Calculated properties

At the ωB97X-D3(BJ) level, gaseous Co(tmeda)Cl (tmeda: tetramethylethylenediamine) shows a μ_tot of 9.25 D.

According to HSE06 on r2SCAN geometries, a Ga atom (bonded to 4 O; 3.91 Å from the defect) at interstitial H (charge -1; as a hydroxyl; nearest metals Zn at 2.5 Å, Zn at 2.6 Å, Zn at 2.7 Å, Zn at 3.0 Å and Zn at 3.0 Å) in amorphous gallium-zinc oxide (1:5 Ga:Zn) (remark: such values missed their lab check; a learned potential made the glass; it may ionize in a larger cell; metals trap two of the electrons, and in HSE06 such forms are almost never as stable as charge +1) has a gallium-71 quadrupolar coupling C_Q of 10.8 MHz.

At the r2SCAN ΔSCF on r2SCAN+rVV10 geometries level, a Ti atom (bonded to 4 N, and to N of the surface) of intact adsorbed Ti(NMe2)4 on a-Si3N4 with 4.3 NH2/nm² and 4.3 NH/nm² (adsorbed at an areal density of 0.86/nm²) (remark: not checked against measurements; one small patch, and a learned potential made the glass; the surface is metastable, as it has a lower form; partly dissociated, with a bond stretched by over 18%; a bond of the surface opens; less sure, as electrons probably drifted into a level that the hole pulls down; less sure for a transition metal in a compound) shows a core-level Ti 2p3/2 binding-energy shift (relative to Ti bonded to 4 N in gaseous Ti(NMe2)4) of -0.22 eV and a final-state (screening) part of the Ti 2p3/2 shift (relative to Ti bonded to 4 N in gaseous Ti(NMe2)4) of -1.03 eV.

According to harmonic transition-state theory on rev-vdW-DF2, the reaction P2* → 2 P* on Al-terminated Al3Ti(110) (remark: this method missed its lab check on barriers) has a log10 of the forward rate constant in s⁻¹ at 200 °C of 8.8, a log10 of the forward rate constant in s⁻¹ at 300 °C of 9.5, a log10 of the forward rate constant in s⁻¹ at 400 °C of 10.0 and a log10 of the reverse rate constant in s⁻¹ at 300 °C, per site at unit coverages of 11.4.